Simulation summary

a Ga dangling bond (backed by three N) near the interface of SiO2 on the polar faces of Al0.25Ga0.75N (0.6 Å into the Al0.25Ga0.75N from interface 1, the metal face, (0001), of Al0.25Ga0.75N against SiO2, total charge 0, reaction: among the atoms of Ga-H + H′2, a step that breaks Ga-H and H-H and forms Ga-O and H-H) was studied in HSE06 (remark: one path at one site in one model; a more direct path may be much lower; the H2 is bound to the site; not checked against measurements), where its ΔE_TS relative to a lone neutral passivated DB and H₂ gas equals 0.39 eV.
Within HISS, a threefold-coordinated O with a dangling bond (bonded to three Hf) near the a-HfO₂/monolayer-MoS₂ interface (1.4 Å into the amorphous HfO2 from interface 2, total charge 0, reaction: O-H + H′2 → O-H′ + HH′) (remark: one path at one site in one model; more than one step, with one saddle converged; not checked against measurements) is found to have a ΔE_TS relative to a lone neutral passivated DB and H₂ gas of 1.53 eV.